compound & space group & case & functional & remark & result \\
\hline
lanthanum tantalum oxynitride (LaTaON$_2$) & Fmmm & hole transport & r2SCAN with spin–orbit coupling & The undoped crystal's own electrons and holes change the coefficient by 10 μV/K or more up to 10¹⁹ per cm³ at 900 K, and the second set's often at heavier doping and lower temperature too. Those values hang on the gap, and on giving electrons and holes the same relaxation time. r2SCAN usually makes a gap too narrow. HSE06 gives these bands a gap of 1.60 eV & (S²σ/τ)_max at T = 300 K 15 ×10¹⁰ W/(m K² s); (S²σ/τ)_max at T = 600 K 38 ×10¹⁰ W/(m K² s); (S²σ/τ)_max at T = 900 K 65 ×10¹⁰ W/(m K² s) \\
CaGd$_2$O$_4$ & Pnma & - & r2SCAN & - & vibrational Helmholtz free energy at 50 K 50 meV/atom; vibrational Helmholtz free energy at 100 K 48 meV/atom; vibrational Helmholtz free energy at 200 K 36 meV/atom; vibrational Helmholtz free energy at 298 K 15 meV/atom; vibrational Helmholtz free energy at 600 K -89 meV/atom; vibrational Helmholtz free energy at 1000 K -284 meV/atom \\
CuAlSiSe4 & I-4 & - & r2SCAN & - & rms thermal displacement of Cu atoms parallel to c at 298 K 0.124 Å; rms displacement of Cu perpendicular to c at 298 K 0.130 Å; rms thermal displacement of Al atoms parallel to c at 298 K 0.101 Å; rms displacement of Al perpendicular to c at 298 K 0.097 Å; rms thermal displacement of Si atoms parallel to c at 298 K 0.089 Å; rms displacement of Si perpendicular to c at 298 K 0.097 Å \\
LaY$_3$O$_6$ & C2 & - & r2SCAN & signs depend on the cell's orientation & piezoelectric constant d14 -0.1 pC/N; piezoelectric constant d16 -1.9 pC/N; piezoelectric constant d21 -0.9 pC/N; piezoelectric constant d22 -0.3 pC/N; piezoelectric constant d23 0.3 pC/N; piezoelectric constant d25 0.3 pC/N \\
Ge$_8$Se$_7$S & P$\bar{1}$ & for T = 300 K & r2SCAN+rVV10 & - & median mean free path Λ of thermal energy carriers 35 nm; median v$_g$ of heat-carrying phonons 1.7 km/s; median lifetime of heat-carrying phonons 19 ps \\
Ba$_3$HfF$_{10}$ & Cmcm & for T = 300 K & r2SCAN & - & 3rd-order/2nd-order force ratio in percent for thermal displacements with classical statistics 18; % of heat-carrying phonon scattering from 4ph processes 21; percent of lattice heat conduction due to interband phonon tunneling 46 \\
Cu$_2$PSe$_4$ & I$\bar{4}$2m & - & r2SCAN & - & temperature coefficient of resistance (TCR) at 300 K 0.36 % per K; electrical resistivity at 77 K 20 μΩ-cm; 300 K resistivity of a 8 nm line along the most conductive of the three axes 130 μΩ-cm; current-weighted MFP at 300 K 2.1 nm; transport relaxation time τ$_{tr}$ (Drude model, 300 K) 7.4 fs; electron thermal conductivity k$_e$ at 300 K (WF law) 6.6 W/mK \\
SnSi(PO$_4$)$_2$ & C2/m & - & r2SCAN & - & theoretical spin-orbit-corrected direct band-gap energy 4.75 eV \\
CaAlSiO4(OH) & P212121 & - & r2SCAN & - & static ε$_r$ 9 \\
SrCaGa$_4$O$_8$ & Imm2 & - & r2SCAN & - & mean phonon frequency ⟨ω⟩ for Sr atoms 99 cm-1; mean phonon frequency ⟨ω⟩ for Ca atoms 216 cm-1; mean phonon frequency ⟨ω⟩ for Ga atoms 255 cm-1; mean phonon frequency ⟨ω⟩ for O atoms 446 cm-1 \\
K$_3$Au$_3$As$_2$ & R$\bar{3}$m & - & r2SCAN+rVV10 & - & rms vibrational amplitude of potassium along a single axis at T = 0 K 0.068 Å; rms vibrational amplitude of gold along a single axis at T = 0 K 0.041 Å; rms vibrational amplitude of arsenic along a single axis at T = 0 K 0.046 Å \\
PbReO$_4$Cl & Pmn2$_1$ & - & r2SCAN & signs depend on the cell's orientation & electro-optical coefficient r51 10.1 pm/V; electro-optical coefficient r33 6.55 pm/V; electro-optical coefficient r42 2.68 pm/V; electro-optical coefficient r23 2.37 pm/V; electro-optical coefficient r13 1.47 pm/V \\